Computed values

reduced-density amorphous InGaZnO4 (ρ = 4.75 g cm⁻³), O atom (bonded to 2 In and 2 Zn; 3.61 Å from the defect) at an O vacancy holding two H (charge +2; as one H on metal and a hydroxyl; the missing O was bonded to 2 In, 1 Ga and 1 Zn; nearest metals Zn at 2.0 Å, Ga at 2.1 Å, In at 2.6 Å, In at 2.7 Å and Ga at 3.3 Å) by HSE06 on r2SCAN geometries (remark: such values missed their lab check; a learned potential made the glass) → ¹⁷O quadrupolar coupling constant C_Q 2.03 MHz